Simulation summary

According to r²SCAN+rVV10//rev-vdW-DF2, HCOOH* → CHOH* + O* on Rh(111) already carrying 3.0 × 10¹⁴ PF3/cm² (cell cross-section 1.01 nm^2) (remark: not checked against measurements; an adsorbed state may be short-lived; the slab's lower magnetic state isn't used) has a Δ_rE for separately adsorbed species of 0.19 eV.

At the RPBE-D3//r²SCAN+rVV10 level, hexafluoroacetylacetone (enol) adsorbed on fluorinated bixbyite Y2O3(111), with 3.1 bridging F per nm² (not dissociated, surface concentration 0.52E14 cm-2) (remark: not checked against measurements; at best metastable, as a reacted form is lower in r2SCAN+rVV10) shows an E_ads (negative for stable adsorption) of -1.54 eV.

At the HSE06 hybrid DFT level, C at an interstitial site (C_i) in monoclinic ZrO2 (space group No. 14) (net magnetization 0 μB (q = +4), 1 μB (q = +3), metastable geometry for q = +4) (remark: one charge is never the lowest (negative U); the host also self-traps holes; such energies were too low in their lab check) shows a vertical luminescence energy for valence-band hole capture, initial defect charge +3 of 0.63 eV and a vertical absorption energy for exciting a valence band electron to the defect at charge +4 of 4.62 eV.

According to r²SCAN+rVV10, Sb-site Ba (Ba_Sb) in stibnite Sb2S3 (space group No. 62) (4c site, 6-fold coordinated by sulfur, average site–S distance 2.84 Å) has a nearest-neighbour distance d_NN of Ba (neighbour: S), charge +1 of 3.00 Å, an off-centre displacement of the Ba atom at charge +1 of 0.75 Å, a nearest-neighbour distance d_NN of Ba (neighbour: S), charge -1 of 3.08 Å and an off-centre displacement of the Ba atom at charge -1 of 0.57 Å.

At the r²SCAN ΔSCF level, an O atom (neighbours Ga at 1.77 Å (which has 4 O), Ga at 1.85 Å (3 O), Zn at 2.20 Å (5 O); 3.14 Å from the defect) at an O vacancy (charge 0; the missing O was bonded to 2 Ga and 2 Zn; nearest metals Ga at 1.6 Å, Ga at 1.8 Å, Zn at 2.5 Å, Zn at 2.6 Å and Zn at 2.8 Å) in amorphous gallium-zinc oxide (2:1 Ga:Zn) (remark: not checked against measurements; a learned potential made the glass) shows an O 1s chemical shift in binding energy, referenced to the average of all O sites in the defect-free film of -1.00 eV.

At the RPBE//r²SCAN+rVV10 level, the reaction MoCl5 → MoCl4* + Cl* (dissociative adsorption) on Ag(111) clean surface (periodic surface cell, 1.15 nm²) (remark: r2SCAN+rVV10 missed its lab check on barriers) shows an E_a from the adsorbed state of 0.31 eV, a TS energy vs. separated reactants of -0.07 eV and a reverse activation energy of 0.06 eV.

According to ωB97M-V//ωB97X-D3(BJ), the gas-phase protolysis Co(Me-amd)2 + HI → Co(Me-amd)I + HMe-amd (HMe-amd: N,N'-dimethylacetamidine, Me-amd: N,N'-dimethylacetamidinate) (remark: this method missed its lab check on transition metals' reaction enthalpies) has a ΔH_rxn at 298 K of -54.2 kJ/mol, a ΔG_r at 1 bar and 100 °C of -71.1 kJ/mol, a ΔG_r at 1 bar and 200 °C of -76.2 kJ/mol, a ΔG_r at 1 bar and 300 °C of -81.2 kJ/mol and a ΔG_r at 1 bar and 400 °C of -86.3 kJ/mol.

At the ωB97M-V//ωB97X-D3(BJ) level, the gas-phase formation of Ta(OH)2F3 and HF from Ta(OH)F4 and H2O by protonolysis shows a ratio of the Eckart tunneling-corrected to the uncorrected rate constant for the highest TS at 100 °C of 1, a ratio of the Eckart tunneling-corrected to the uncorrected rate constant for the highest TS at 200 °C of 1, a ratio of the Eckart tunneling-corrected to the uncorrected rate constant for the highest TS at 300 °C of 1 and a ratio of the Eckart tunneling-corrected to the uncorrected rate constant for the highest TS at 400 °C of 1.

At the DD-r²SCAN level, the Lu–W complex (Lu_Hf–W_Hf) in monoclinic HfO2 (space group No. 14) (lowest formation energy configuration for each q) (remark: not checked against measurements) shows a relaxation volume ΔV_rel of the -1 charge state, Fermi energy at the valence band edge of 3.7 Å3 and a relaxation volume for q = -1, E_F at the CBM of 2.5 Å3.

At the spin-polarized r²SCAN+rVV10 on geometries relaxed without spin level, a ferroelectric o-phase (Pca21) HfO2 (001) layer between two grounded Ti-terminated TiN (111) contacts (8 cation planes thick, rock-salt TiN strained to fit the film, abrupt single-domain model, polarization counted from cubic fluorite, with 1/2 O added and 1/2 H added for each outermost cation at its top interface, at the top electrode) (remark: the same calculation in r2SCAN+rVV10 missed its lab check; includes any change in the interface's bonding) shows a Φ_n(P away from electrode) − Φ_n(P toward electrode) of -0.01 eV.

At the r²SCAN-D4/SMD//B3LYP-D4 level, hydrolysis of the W–O bond in the WO3 cluster model WO2(OH)-OWO2OH by H2O in aqueous solution (no extra explicit waters, [etchant] = 1 mol/L, by hydrolysis) (remark: this method missed its lab check; includes the metal's uptake of water; the metal may hold too few waters; forms with a further bridge, which can be much lower, were left out) shows a relative Gibbs energy of the pre-reactive complex (25 °C, separated reactants as zero) of -4.3 kJ/mol, an activation free energy ΔG‡ for breaking the W-O bond at 25 °C (referenced to infinitely separated reactants) of 19.6 kJ/mol and a ΔG of the product complex vs. separated reactants (25 °C) of 15.7 kJ/mol.

According to optB88-vdW//rev-vdW-DF2, Ni(CO)4 adsorbed on Si-terminated NiSi2(111) precovered with 15.6 Ni per nm² (1.15 nm² cell) (remark: the same calculation in rev-vdW-DF2 missed its lab check on clean surfaces; an adsorbed state may be short-lived; it may split as it lands) has an adsorption energy (negative values indicate binding) of -1.14 eV.